Calculated properties

compound & space group & system & method & remark & E$_{surf}$ [J m⁻²] \\
\hline
paraelectric LiNbO$_3$ & R-3c & (11-26) surface & r2SCAN & perhaps lowered by a distortion & 1.06 \\
N$_4$NbTi$_2$ & Cmmm & (110) surface & PBEsol & - & 1.35 \\
BeF$_4$Na$_2$ & Ama2 & (010) surface & r2SCAN & - & 0.42 \\
As$_3$Cs$_2$P$_4$Tl & Cc & (22-1) surface & r2SCAN+rVV10 & - & 0.24 \\